Computed values

1. tetragonal Cr8V(100) slab (I4/mmm, No. 139), film 4.2 angstroms in thickness: r2SCAN+rVV10 (remark: doubtful) spin polarisation in the vicinity of the Fermi level -18.34 %, maximum local spin moment 3.597 Bohr magnetons